Crystal; System; Method; Remark; Thermodynamic charge-state transition energy (+2/+1) measured from the valence band top of amorphous ZrO2 [eV]
interstitial O near the interface of amorphous ZrO2 on amorphous Al2O3; 2.7 Å into the amorphous ZrO2 from interface 1, bonded to 1 Al + 1 O at charge +2, bonded to 3 Al at charge -2; HISS; "one site in one model; the glass itself may hold the carrier; includes a wider rearrangement of the stack; the defect moves or rebonds away from this site; its depth differs with its charge; the same calculation in HSE06 missed its lab check"; 0.73